Relaxed structures from a DFT study of Ti on C's site at the 30° Shockley partial in C (Fd-3m)

They can include metastable forms and reference structures, such as a clean host or a free molecule. Learned potentials proposed many of the starting structures, and made any amorphous part.

The defect in the dipole's cell (C575Ti, charge +2), relaxed in r2SCAN:
576
Lattice="13.4648 -12.3769 0.6472 12.7765 12.3769 -0.4994 0 0 10.0687" pbc="T T T"
C 7.856 5.911 -0.178
C 10.813 3.85 -0.056
C 16.618 4.386 -0.068
C 12.255 5.908 -0.054
C 16.609 5.917 -0.081
C 9.329 6.421 -0.113
C 18.053 6.436 -0.122
C 9.344 7.969 -0.1
C 9.401 1.782 -0.022
C 13.774 1.801 0.017
C 10.848 2.309 -0.015
C 15.209 2.323 -0.003
C 15.179 3.862 -0.038
C 12.266 4.367 -0.043
C 13.709 6.422 -0.048
C 13.717 7.962 -0.035
C 10.816 8.483 -0.048
C 15.168 8.472 -0.043
C 10.853 10.03 -0.003
C 15.191 10.011 -0.008
C 12.326 10.546 0.027
C 8.115 -0.291 0.136
C 12.397 -0.261 0.089
C 9.507 0.238 0.079
C 13.83 0.257 0.071
C 8.141 -1.851 0.209
C 18.37 -4.381 0.307
C 6.734 -3.938 0.316
C 6.733 -2.452 0.306
C 5.278 -4.425 0.378
C 19.841 -3.877 0.371
C 19.835 -2.33 0.367
C 21.399 -1.962 0.541
C 3.849 -1.858 0.469
C 3.883 -0.281 0.561
C 2.502 0.252 0.624
C 2.628 1.816 0.743
C 25.875 -0.263 0.763
C 24.459 0.277 0.794
C 4.128 2.316 0.805
C 4.159 3.861 0.865
C 21.677 2.396 1.009
C 21.687 3.919 1.02
C 5.642 4.354 0.979
C 7.12 6.435 1.045
C 8.606 3.84 1.139
C 18.785 4.419 1.123
C 18.781 5.938 1.113
C 6.024 -0.435 1.203
C 7.182 1.744 1.156
C 20.235 1.925 1.171
C 8.638 2.293 1.189
C 17.371 2.347 1.22
C 13.002 3.855 1.227
C 17.349 3.884 1.181
C 10.07 4.362 1.179
C 14.447 4.372 1.219
C 10.062 5.908 1.166
C 14.436 5.91 1.207
C 11.525 6.423 1.198
C 15.883 6.425 1.189
C 11.536 7.969 1.213
C 15.887 7.957 1.196
C 12.998 8.48 1.232
C 14.575 -0.256 1.34
C 11.657 0.252 1.337
C 16.005 0.269 1.319
C 11.593 1.795 1.27
C 15.946 1.813 1.259
C 13.035 2.314 1.263
C 13.031 10.024 1.273
C 14.489 10.539 1.277
C 11.752 -10.534 1.387
C 13.209 -10.023 1.388
C 13.241 -8.48 1.432
C 14.703 -7.973 1.449
C 13.234 -3.857 1.445
C 13.199 -2.317 1.412
C 10.287 -1.813 1.421
C 14.642 -1.8 1.405
C 10.226 -0.271 1.363
C 18.868 -0.211 1.385
C 7.345 0.203 1.354
C 10.355 -7.95 1.476
C 10.354 -6.419 1.485
C 14.712 -6.429 1.468
C 11.802 -5.908 1.464
C 16.176 -5.921 1.499
C 11.788 -4.371 1.455
C 16.165 -4.374 1.489
C 8.886 -3.878 1.5
C 17.628 -3.858 1.529
C 8.86 -2.342 1.468
C 17.592 -2.309 1.486
C 19.057 -1.776 1.538
C 19.115 -6.458 1.621
C 7.455 -5.93 1.566
C 7.449 -4.412 1.561
C 6.007 -1.907 1.553
C 20.594 -4.379 1.688
C 4.555 -3.913 1.66
C 4.57 -2.391 1.674
C 22.079 -3.884 1.797
C 22.109 -2.319 1.841
C 4.735 0.214 1.795
C 20.158 0.508 1.76
C 23.591 -1.811 1.901
C 1.781 -0.271 1.863
C 0.361 0.262 1.898
C 23.673 -0.249 1.992
C 4.863 1.765 2.06
C 22.366 0.389 2.236
C 22.392 1.883 2.239
C 6.384 2.246 2.305
C 6.384 3.82 2.287
C 20.958 4.436 2.305
C 7.856 5.913 2.34
C 19.49 2.482 2.413
C 19.498 3.959 2.374
C 7.857 4.35 2.357
C 16.619 4.387 2.45
C 16.609 5.919 2.436
C 9.327 6.425 2.405
C 18.054 6.438 2.395
C 9.339 7.979 2.421
C 9.393 1.781 2.498
C 13.776 1.801 2.534
C 18.084 1.864 2.488
C 10.845 2.307 2.503
C 15.21 2.323 2.514
C 10.811 3.849 2.461
C 15.18 3.863 2.479
C 12.265 4.367 2.474
C 12.255 5.909 2.462
C 13.71 6.423 2.468
C 13.719 7.964 2.48
C 10.811 8.49 2.468
C 15.173 8.475 2.473
C 10.844 10.04 2.515
C 15.203 10.016 2.506
C 12.317 10.55 2.543
C 13.912 -10.547 2.632
C 12.404 -0.26 2.605
C 16.714 -0.244 2.607
C 9.468 0.24 2.609
C 13.835 0.258 2.588
C 18.097 0.296 2.585
C 11.056 -9.994 2.678
C 15.386 -10.034 2.656
C 11.073 -8.462 2.714
C 15.423 -8.491 2.708
C 12.524 -7.958 2.703
C 12.529 -6.421 2.718
C 13.983 -5.912 2.721
C 9.617 -4.381 2.747
C 13.97 -4.371 2.713
C 11.057 -3.861 2.714
C 15.423 -3.858 2.726
C 11.025 -2.323 2.681
C 15.385 -2.316 2.689
C 8.118 -1.833 2.731
C 12.46 -1.803 2.659
C 16.831 -1.791 2.699
C 8.024 -0.3 2.664
C 16.898 -7.989 2.757
C 8.183 -6.427 2.802
C 16.91 -6.438 2.776
C 9.628 -5.911 2.758
C 18.381 -5.929 2.842
C 18.379 -4.365 2.827
C 6.715 -3.895 2.837
C 6.7 -2.351 2.827
C 5.275 -4.415 2.896
C 19.857 -3.839 2.896
C 19.859 -2.263 2.882
C 3.884 -1.857 2.983
C 21.391 -1.764 3.094
C 3.988 -0.301 3.064
C 2.549 0.247 3.122
C 25.855 -0.261 3.275
C 24.432 0.29 3.336
C 20.239 0.469 3.281
C 2.639 1.811 3.254
C 4.134 2.309 3.317
C 21.57 -0.199 3.354
C 4.163 3.86 3.379
C 21.669 2.428 3.524
C 21.685 3.937 3.537
C 5.644 4.355 3.494
C 20.241 1.947 3.603
C 18.778 5.944 3.641
C 7.12 6.441 3.56
C 7.16 1.737 3.683
C 8.631 2.287 3.708
C 17.364 2.352 3.744
C 8.603 3.837 3.657
C 13.002 3.855 3.743
C 17.345 3.889 3.706
C 10.069 4.36 3.695
C 14.447 4.373 3.736
C 18.78 4.429 3.655
C 10.061 5.908 3.681
C 14.436 5.91 3.724
C 11.525 6.423 3.713
C 15.881 6.425 3.706
C 11.537 7.969 3.727
C 15.885 7.955 3.715
C 13 8.481 3.746
C 18.942 -0.2 3.816
C 11.661 0.252 3.846
C 15.992 0.269 3.848
C 11.594 1.795 3.785
C 15.94 1.815 3.783
C 13.035 2.314 3.779
C 13.033 10.024 3.785
C 14.493 10.539 3.788
C 11.746 -10.531 3.914
C 13.207 -10.021 3.908
C 13.198 -2.317 3.93
C 10.289 -1.813 3.933
C 14.639 -1.799 3.924
C 10.233 -0.27 3.871
C 14.569 -0.256 3.866
C 7.27 0.202 3.938
C 13.239 -8.479 3.951
C 14.702 -7.971 3.966
C 10.354 -7.945 3.995
C 10.355 -6.416 4.004
C 14.712 -6.427 3.985
C 11.802 -5.906 3.982
C 16.177 -5.918 4.016
C 11.788 -4.371 3.973
C 16.167 -4.37 4.006
C 8.886 -3.878 4.011
C 13.234 -3.857 3.963
C 17.632 -3.848 4.045
C 8.862 -2.342 3.979
C 17.602 -2.297 4
C 19.073 -1.743 4.03
C 19.117 -6.455 4.136
C 7.454 -5.928 4.077
C 7.449 -4.411 4.068
C 20.594 -4.367 4.202
C 4.551 -3.916 4.182
C 4.56 -2.398 4.209
C 5.982 -1.904 4.162
C 22.074 -3.868 4.31
C 22.104 -2.312 4.366
C 23.599 -1.812 4.434
C 1.791 -0.271 4.363
C 4.657 0.22 4.377
C 0.369 0.264 4.402
C 5.969 -0.432 4.526
C 23.692 -0.245 4.575
C 4.842 1.774 4.588
C 22.265 0.309 4.656
C 22.359 1.869 4.733
C 6.377 2.257 4.825
C 6.38 3.824 4.804
C 20.958 4.433 4.823
C 19.526 2.379 4.906
C 19.515 3.917 4.888
C 7.857 4.351 4.873
C 7.856 5.913 4.854
C 9.328 6.425 4.918
C 18.051 6.44 4.914
C 9.341 7.978 4.931
C 9.402 1.782 5.012
C 18.11 1.843 4.993
C 10.848 2.308 5.019
C 15.206 2.324 5.032
C 10.813 3.849 4.977
C 15.177 3.864 4.997
C 12.266 4.367 4.99
C 16.615 4.39 4.968
C 12.256 5.908 4.979
C 16.607 5.92 4.955
C 13.709 6.423 4.985
C 13.718 7.962 4.997
C 10.817 8.485 4.984
C 15.168 8.473 4.99
C 10.857 10.029 5.031
C 15.191 10.012 5.025
C 13.918 -10.547 5.145
C 12.396 -0.261 5.124
C 16.757 -0.243 5.109
C 9.508 0.238 5.113
C 13.827 0.258 5.107
C 18.194 0.303 5.063
C 13.772 1.802 5.052
C 12.33 10.546 5.06
C 11.038 -10.007 5.198
C 15.39 -10.035 5.17
C 11.067 -8.468 5.233
C 15.425 -8.492 5.222
C 12.521 -7.962 5.221
C 12.528 -6.422 5.236
C 13.983 -5.912 5.239
C 13.97 -4.37 5.23
C 11.055 -3.86 5.232
C 15.425 -3.856 5.242
C 11.022 -2.322 5.199
C 15.388 -2.313 5.204
C 8.141 -1.851 5.243
C 12.457 -1.803 5.177
C 16.838 -1.787 5.21
C 8.115 -0.291 5.17
C 16.899 -7.991 5.272
C 8.18 -6.424 5.321
C 16.91 -6.438 5.291
C 9.627 -5.91 5.276
C 9.614 -4.38 5.265
C 18.378 -4.364 5.342
C 6.733 -2.452 5.34
C 18.381 -5.928 5.357
C 5.277 -4.423 5.413
C 6.734 -3.937 5.351
C 19.852 -3.835 5.409
C 19.851 -2.256 5.391
C 3.849 -1.858 5.502
C 21.374 -1.773 5.624
C 3.884 -0.281 5.592
C 2.503 0.253 5.655
C 25.884 -0.262 5.791
C 24.471 0.271 5.828
C 2.629 1.816 5.776
C 4.129 2.316 5.838
C 21.505 -0.217 5.895
C 4.16 3.862 5.898
C 21.67 2.402 6.036
C 5.643 4.355 6.011
C 21.683 3.925 6.053
C 7.12 6.437 6.074
C 6.024 -0.435 6.237
C 7.182 1.744 6.19
C 20.23 1.921 6.161
C 8.638 2.293 6.222
C 17.369 2.35 6.249
C 8.607 3.839 6.172
C 17.347 3.887 6.216
C 10.071 4.36 6.21
C 18.783 4.425 6.159
C 10.064 5.904 6.195
C 14.436 5.91 6.242
C 18.779 5.942 6.151
C 11.527 6.421 6.229
C 15.882 6.426 6.224
C 11.54 7.965 6.244
C 15.887 7.958 6.231
C 16.002 0.27 6.35
C 11.592 1.795 6.304
C 15.944 1.815 6.293
C 13.034 2.314 6.297
C 13.002 3.855 6.262
C 14.447 4.373 6.254
C 13.002 8.478 6.264
C 13.037 10.021 6.305
C 14.494 10.538 6.31
C 11.756 -10.536 6.42
C 13.211 -10.023 6.421
C 13.198 -2.316 6.446
C 14.64 -1.799 6.438
C 10.226 -0.271 6.398
C 14.574 -0.255 6.375
C 18.887 -0.206 6.354
C 7.345 0.203 6.388
C 11.657 0.252 6.372
C 13.241 -8.48 6.466
C 14.703 -7.972 6.482
C 10.352 -7.95 6.512
C 10.354 -6.419 6.521
C 14.712 -6.428 6.502
C 11.802 -5.908 6.499
C 16.176 -5.92 6.532
C 11.788 -4.371 6.49
C 16.166 -4.372 6.522
C 8.885 -3.877 6.535
C 13.234 -3.857 6.479
C 8.86 -2.342 6.503
C 17.595 -2.303 6.514
C 10.287 -1.813 6.456
C 19.051 -1.754 6.539
C 20.214 0.44 6.479
C 7.454 -5.927 6.603
C 7.449 -4.41 6.596
C 17.628 -3.852 6.56
C 6.007 -1.906 6.587
C 19.116 -6.457 6.652
C 20.595 -4.374 6.712
C 4.555 -3.912 6.695
C 4.57 -2.39 6.708
C 22.08 -3.883 6.819
C 4.735 0.214 6.829
C 22.117 -2.336 6.868
C 23.618 -1.826 6.941
C 1.788 -0.271 6.894
C 0.377 0.261 6.927
C 23.754 -0.258 7.06
C 22.38 0.286 7.106
C 4.863 1.764 7.094
C 22.399 1.865 7.229
C 6.384 2.245 7.338
C 6.383 3.819 7.32
C 20.959 4.433 7.335
C 19.502 2.461 7.407
C 19.502 3.947 7.401
C 7.857 4.348 7.389
C 7.856 5.908 7.37
C 9.331 6.415 7.431
C 18.055 6.437 7.431
C 9.347 7.957 7.441
C 9.393 1.781 7.532
C 18.094 1.858 7.506
C 10.844 2.307 7.538
C 15.212 2.323 7.548
C 10.811 3.848 7.495
C 15.18 3.863 7.514
C 12.266 4.366 7.509
C 16.62 4.386 7.484
C 12.256 5.908 7.497
C 16.609 5.919 7.472
C 13.71 6.423 7.503
C 13.72 7.963 7.515
C 10.819 8.477 7.5
C 15.173 8.475 7.508
C 10.859 10.022 7.547
C 15.204 10.016 7.541
C 12.404 -0.26 7.641
C 16.725 -0.242 7.633
C 9.468 0.24 7.644
C 13.836 0.258 7.622
C 18.114 0.298 7.563
C 13.777 1.801 7.569
C 12.331 10.543 7.578
C 13.919 -10.548 7.664
C 11.057 -10.008 7.707
C 15.388 -10.034 7.689
C 11.074 -8.468 7.747
C 15.424 -8.491 7.741
C 12.524 -7.961 7.736
C 13.969 -4.371 7.747
C 11.057 -3.861 7.748
C 11.025 -2.323 7.716
C 15.385 -2.316 7.721
C 12.46 -1.803 7.693
C 16.83 -1.79 7.725
C 8.023 -0.3 7.698
C 16.899 -7.99 7.79
C 8.183 -6.429 7.837
C 12.529 -6.422 7.752
C 16.909 -6.439 7.809
C 9.628 -5.912 7.792
C 13.983 -5.912 7.755
C 9.617 -4.382 7.781
C 15.423 -3.858 7.758
C 8.118 -1.833 7.765
C 18.38 -5.931 7.874
C 5.275 -4.415 7.932
C 18.377 -4.369 7.856
C 6.715 -3.895 7.873
C 19.855 -3.849 7.919
C 6.699 -2.35 7.862
C 19.856 -2.28 7.889
C 3.884 -1.857 8.018
C 21.402 -1.815 8.11
C 3.989 -0.301 8.1
C 20.286 0.443 8.149
C 2.551 0.247 8.157
C 25.887 -0.264 8.312
C 21.622 -0.239 8.294
C 24.487 0.268 8.339
C 2.64 1.811 8.288
C 4.134 2.308 8.352
C 4.162 3.858 8.413
C 21.689 2.405 8.527
C 5.643 4.351 8.527
C 20.267 1.911 8.577
C 21.69 3.924 8.562
C 7.118 6.43 8.591
C 7.159 1.737 8.718
C 8.63 2.287 8.742
C 8.603 3.836 8.691
C 17.35 3.883 8.738
C 10.069 4.359 8.73
C 18.787 4.416 8.684
C 10.062 5.905 8.715
C 18.782 5.936 8.675
C 11.526 6.421 8.749
C 15.882 6.424 8.741
C 15.885 7.955 8.75
C 18.94 -0.215 8.784
C 11.594 1.795 8.819
C 15.946 1.813 8.815
C 13.036 2.314 8.813
C 17.372 2.346 8.771
C 13.002 3.854 8.779
C 14.447 4.372 8.77
C 14.436 5.909 8.759
C 11.539 7.965 8.763
C 13.001 8.479 8.783
C 13.037 10.022 8.822
C 14.495 10.538 8.826
C 11.761 -10.538 8.937
C 13.212 -10.022 8.939
C 10.233 -0.27 8.906
C 14.574 -0.256 8.9
C 11.661 0.252 8.881
C 16.002 0.268 8.876
C 13.242 -8.48 8.984
C 14.703 -7.972 9
C 10.356 -7.949 9.025
C 10.356 -6.419 9.037
C 14.712 -6.428 9.019
C 11.802 -5.908 9.016
C 16.176 -5.92 9.049
C 11.788 -4.371 9.007
C 16.165 -4.372 9.039
C 8.886 -3.879 9.046
C 13.234 -3.857 8.997
C 8.862 -2.342 9.014
C 13.199 -2.317 8.965
C 17.591 -2.305 9.027
C 10.289 -1.813 8.967
C 14.641 -1.8 8.958
C 19.055 -1.768 9.025
C 7.269 0.202 8.972
C 7.456 -5.932 9.111
C 7.45 -4.412 9.103
C 17.63 -3.857 9.076
C 19.115 -6.461 9.169
C 20.594 -4.387 9.227
C 4.551 -3.916 9.218
C 4.56 -2.398 9.245
C 5.982 -1.904 9.198
C 22.089 -3.913 9.322
C 22.121 -2.391 9.372
C 1.794 -0.271 9.404
C 4.657 0.22 9.413
C 0.376 0.261 9.438
C 23.613 -1.831 9.457
C 5.968 -0.432 9.561
C 23.734 -0.262 9.573
C 22.401 0.325 9.573
C 4.842 1.774 9.623
C 22.386 1.86 9.743
C 6.38 3.823 9.84
C 6.377 2.257 9.86
C 19.535 2.348 9.937
C 19.525 3.899 9.917
C 7.856 4.35 9.909
C 20.964 4.419 9.851
C 18.115 1.838 10.025
C 16.761 -0.249 10.144
C 18.199 0.309 10.099
C 13.919 -10.548 10.179
C 11.052 -10.005 10.225
C 15.39 -10.036 10.205
C 11.022 -2.322 10.233
C 15.389 -2.314 10.238
C 12.458 -1.803 10.211
C 16.842 -1.79 10.245
Ti 20.649 -0.284 10.191
C 11.072 -8.467 10.264
C 15.425 -8.493 10.257
C 12.524 -7.961 10.254
C 16.898 -7.993 10.307
C 12.529 -6.422 10.269
C 16.908 -6.443 10.326
C 9.627 -5.913 10.309
C 13.983 -5.912 10.273
C 9.614 -4.381 10.298
C 13.97 -4.371 10.264
C 11.055 -3.861 10.266
C 15.426 -3.858 10.276
C 8.182 -6.431 10.354
C 18.377 -5.938 10.392
